DFT results

crystal & method & remark & energy of dissociation at 0 K [eV] \\
\hline
gas-phase dissociation GeHEt⁺ → GeEt⁺ + H & ωB97M-V//ωB97X-D3(BJ) & not checked against measurements & 1.49 \\
gas-phase dissociation RuCpEt(CO)2⁺ → RuCpEt(CO) + CO⁺ & ωB97M-V//ωB97X-D3(BJ) & not checked against measurements & 7.98 \\